{"compound": "Ta4WVC6", "space_group": "P3m1", "system": "under biaxial strain of -1.2% in the (0001) plane", "method": "DFT-PBEsol", "electronic DOS in a window of about ±0.4 eV centered on the Fermi energy [states/eV per atom]": 0.377}
{"compound": "WMo2ReS8", "space_group": "P3m1", "system": "biaxially strained by +2% in the (0001) plane, cell otherwise fixed", "method": "PBE+D3(BJ)", "remark": "doubtful: the average over energy may be far from the value at the Fermi level itself, and can even change the other way", "electronic DOS in a window of about ±0.4 eV centered on the Fermi energy [states/eV per atom]": 0.260}
{"compound": "Ga4B2N3P3", "space_group": "P3m1", "system": "under 6 GPa", "method": "DFT (LDA)", "electronic DOS in a window of about ±0.4 eV centered on the Fermi energy [states/eV per atom]": 0.141}
{"compound": "Ti6CN5", "space_group": "C2/m", "method": "LAK", "electronic DOS in a window of about ±0.4 eV centered on the Fermi energy [states/eV per atom]": 0.351}
{"compound": "Ge2As2Te5", "space_group": "P-3m1", "system": "P-3m1 atomic arrangement with 0% mixed pairs", "method": "DFT-PBEsol", "electronic DOS in a window of about ±0.4 eV centered on the Fermi energy [states/eV per atom]": 0.409}
{"compound": "δ-MoN", "space_group": "P63mc", "system": "-1% uniaxial strain along [0001]", "method": "DFT-PBEsol", "remark": "doubtful: the average over energy may be far from the value at the Fermi level itself, and can even change the other way", "electronic DOS in a window of about ±0.4 eV centered on the Fermi energy [states/eV per atom]": 0.391}
{"compound": "W3VO8", "space_group": "C2/m", "system": "cell parameters taken from Ti3VO8", "method": "DFT-PBEsol", "electronic DOS in a window of about ±0.4 eV centered on the Fermi energy [states/eV per atom]": 0.632}
{"compound": "TiWN2", "space_group": "P-6m2", "system": "P-6m2 order with 25% unlike pairs", "method": "DFT (LDA)", "electronic DOS in a window of about ±0.4 eV centered on the Fermi energy [states/eV per atom]": 0.248}
{"compound": "Ru3IrO8", "space_group": "Cmmm", "system": "biaxially strained by +2% in the (010) plane, cell otherwise fixed", "method": "DFT-PBEsol", "electronic DOS in a window of about ±0.4 eV centered on the Fermi energy [states/eV per atom]": 0.586}
{"compound": "Ti3O5 (trititanium pentoxide)", "space_group": "C2/m", "system": "under biaxial strain of +1% in the (100) plane", "method": "DFT-PBE", "electronic DOS in a window of about ±0.4 eV centered on the Fermi energy [states/eV per atom]": 0.412}
{"compound": "Hf2S2TeSe", "space_group": "P3m1", "system": "biaxially strained by +2.4% in the (0001) plane, cell otherwise fixed", "method": "PBE+D3(BJ)", "electronic DOS in a window of about ±0.4 eV centered on the Fermi energy [states/eV per atom]": 0.127, "elastic strain energy [meV atom⁻¹]": 10.63, "mean biaxial stress (tension positive) [GPa]": 3.026}
{"compound": "V4InC3", "space_group": "P6_3/mmc", "method": "WC+SOC", "electronic DOS in a window of about ±0.4 eV centered on the Fermi energy [states/eV per atom]": 0.473}
{"compound": "Hf5N5O2", "space_group": "C2/m", "system": "under biaxial strain of +0.8% in the (001) plane", "method": "DFT-PBE", "electronic DOS in a window of about ±0.4 eV centered on the Fermi energy [states/eV per atom]": 0.113, "elastic strain energy [meV atom⁻¹]": 2.395, "mean biaxial stress (tension positive) [GPa]": 4.155}
{"compound": "Co4Hf4Si7", "space_group": "I4/mmm", "system": "+1% biaxial strain in the (001) plane", "method": "DFT-PBE", "electronic DOS in a window of about ±0.4 eV centered on the Fermi energy [states/eV per atom]": 0.467, "elastic strain energy [meV atom⁻¹]": 3.534, "mean biaxial stress (tension positive) [GPa]": 4.149}
{"compound": "FeCo5Pt6", "space_group": "Cmmm", "system": "under biaxial strain of -1.5% in the (001) plane", "method": "DFT-PBE", "electronic DOS in a window of about ±0.4 eV centered on the Fermi energy [states/eV per atom]": 1.139, "degree of spin polarisation around EF [%]": -56.45, "maximum atom-resolved spin moment [μ_B]": 2.966, "elastic strain energy [meV atom⁻¹]": 8.585, "mean biaxial stress (tension positive) [GPa]": -6.764}
{"compound": "K2Sr8Si3S5", "space_group": "Fmm2", "method": "PBE+SOC", "remark": "doubtful: the average over energy may be far from the value at the Fermi level itself, and can even change the other way", "electronic DOS in a window of about ±0.4 eV centered on the Fermi energy [states/eV per atom]": 0.471}
{"compound": "HfTi2Mo3N6", "space_group": "P3m1", "method": "DFT-PBEsol", "electronic DOS in a window of about ±0.4 eV centered on the Fermi energy [states/eV per atom]": 0.395}
{"compound": "Ba2LaCu2TlO7", "space_group": "Pmm2", "system": "-0.5% strain applied along the [001] axis", "method": "DFT-PBEsol", "remark": "doubtful", "electronic DOS in a window of about ±0.4 eV centered on the Fermi energy [states/eV per atom]": 0.152}
{"compound": "Pd2TeSe3", "space_group": "P21", "system": "-1.5% biaxial strain in the (010) plane", "method": "MS2", "electronic DOS in a window of about ±0.4 eV centered on the Fermi energy [states/eV per atom]": 0.551}
{"compound": "ZrTiV2Co4Si4", "space_group": "Pm", "system": "under biaxial strain of +2% in the (001) plane", "method": "DFT-PBEsol", "electronic DOS in a window of about ±0.4 eV centered on the Fermi energy [states/eV per atom]": 0.843}
{"compound": "HfNb3O8", "space_group": "Pmmm", "method": "LAK", "electronic DOS in a window of about ±0.4 eV centered on the Fermi energy [states/eV per atom]": 0.389}
{"compound": "CaPdCoP2", "space_group": "I-4m2", "method": "DFT-PBE", "electronic DOS in a window of about ±0.4 eV centered on the Fermi energy [states/eV per atom]": 0.533, "maximum atom-resolved spin moment [μ_B]": 1.155}
{"compound": "W2MoNbSe8", "space_group": "P3m1", "system": "under 4 GPa", "method": "rev-vdW-DF2", "electronic DOS in a window of about ±0.4 eV centered on the Fermi energy [states/eV per atom]": 0.219}
{"compound": "Bi (bismuth)", "space_group": "P4/nmm", "method": "optB88-vdW", "electronic DOS in a window of about ±0.4 eV centered on the Fermi energy [states/eV per atom]": 0.596}
{"compound": "HfZrSi4", "space_group": "Pmma", "system": "biaxially strained by +1% in the (010) plane, cell otherwise fixed", "method": "DFT-PBE", "electronic DOS in a window of about ±0.4 eV centered on the Fermi energy [states/eV per atom]": 0.259, "elastic strain energy [meV atom⁻¹]": 3.022, "mean biaxial stress (tension positive) [GPa]": 2.899}
{"compound": "Cr3O", "space_group": "P-31c", "method": "LAK", "electronic DOS in a window of about ±0.4 eV centered on the Fermi energy [states/eV per atom]": 1.020}
{"compound": "Hf4NbTa5Si6", "space_group": "P3", "method": "DFT-PBEsol", "remark": "doubtful: the average over energy may be far from the value at the Fermi level itself, and can even change the other way", "electronic DOS in a window of about ±0.4 eV centered on the Fermi energy [states/eV per atom]": 0.674}
{"compound": "SrCaNi5Zn5", "space_group": "Cmm2", "system": "-1.5% strain applied along the [100] axis", "method": "DFT (LDA)", "electronic DOS in a window of about ±0.4 eV centered on the Fermi energy [states/eV per atom]": 0.522, "elastic strain energy [meV atom⁻¹]": 1.385, "uniaxial normal stress (compression negative) [GPa]": -1.985}
{"compound": "ZrNbCN", "space_group": "P4mm", "system": "-1.5% strain applied along the [001] axis", "method": "DFT-PBE", "electronic DOS in a window of about ±0.4 eV centered on the Fermi energy [states/eV per atom]": 0.377, "elastic strain energy [meV atom⁻¹]": 4.807, "uniaxial normal stress (compression negative) [GPa]": -9.238}
{"compound": "RuPtCu2Al8", "space_group": "C222", "method": "DFT-PBEsol", "electronic DOS in a window of about ±0.4 eV centered on the Fermi energy [states/eV per atom]": 0.443}
{"compound": "CaMn2Se4", "space_group": "Fd-3m", "method": "DFT (r2SCAN)", "electronic DOS in a window of about ±0.4 eV centered on the Fermi energy [states/eV per atom]": 0.465, "degree of spin polarisation around EF [%]": 99.82, "maximum atom-resolved spin moment [μ_B]": 4.028}
{"compound": "Hf5SnN6", "space_group": "C2/m", "method": "DFT-PBE", "electronic DOS in a window of about ±0.4 eV centered on the Fermi energy [states/eV per atom]": 0.282}